First-principles data

P on the C site next to P on the Si site in 4H-SiC (in its lowest form at each charge) was studied in HSE06 (remark: the pair may not be bound; not checked against measurements), where its transition level above the valence band top at a hydrostatic volume change of -1.5% (+2/0) equals 2.480 eV, its transition level above the valence band top at a hydrostatic volume change of +1.5% (+2/0) equals 2.445 eV, its transition level above the valence band top at -2% biaxial strain in the (001) plane (+2/0) equals 2.422 eV, its transition level above the valence band top at +2% biaxial strain in the (001) plane (+2/0) equals 2.301 eV, its transition level above the valence band top at -1% strain under uniaxial stress along [100] in the most favourable orientation (+2/0) equals 2.388 eV and its transition level above the valence band top at +1% strain under uniaxial stress along [100] in the most favourable orientation (+2/0) equals 2.407 eV.

Within LAK on r²SCAN geometries, a Zn atom (bonded to 5 O; to 4 O without the defect; 3.63 Å from the defect) at an O vacancy (charge 0; the missing O was bonded to 1 In and 3 Zn; nearest metals In at 1.5 Å, Zn at 1.5 Å, Zn at 2.4 Å, Zn at 2.9 Å and In at 3.5 Å) in amorphous In-Ga-Zn-O (In:Ga:Zn = 5:1:6) (remark: such values missed their lab check; a learned potential made the glass; it may ionize in a larger cell) is found to have a quadrupole coupling C_Q of ⁶⁷Zn of 15.8 MHz.

Within r2SCAN, an O atom (bonded to 3 In and 1 Ga; 3.05 Å from the defect) at an O vacancy (charge +2; the missing O was bonded to 3 In and 1 Ga; nearest metals Ga at 2.1 Å, In at 2.2 Å, In at 2.6 Å, In at 2.6 Å and Ga at 3.3 Å) in amorphous In-Ga oxide (In:Ga = 2:1) (remark: not checked against measurements; a learned potential made the glass; without the cell's charged background, about 0.2 eV higher per unit of positive charge; with the core hole its sign may differ) is found to have an initial-state O 1s binding-energy shift (relative to its element's mean in the defect-free film) of 0.31 eV and an initial-state O 1s binding-energy shift (relative to the same atom without the defect) of 0.23 eV.

an O vacancy decorated with NH near the interface of amorphous HfO2 on amorphous In2O3 (2.0 Å into the amorphous HfO2 from interface 1) was studied in r2SCAN (remark: one site in one model; shallow levels aren't counted; the passivant doesn't stay bonded at the defect; includes a wider rearrangement of the stack), where its stable charge with the Fermi level at the VBM of amorphous In2O3 equals 4 e and its stable charge with the Fermi level at the CBM of amorphous In2O3 equals 0.00 e.